{"formula": "Mo3 S10 Ti2", "sg": "Cm, no. 8", "xc": "HSE06+D3(BJ)", "calculated band gap [eV]": 0.0}
{"formula": "Ir1 Nd1 P1", "sg": "I4₁md, no. 109", "xc": "HSE06", "calculated band gap [eV]": 0.0}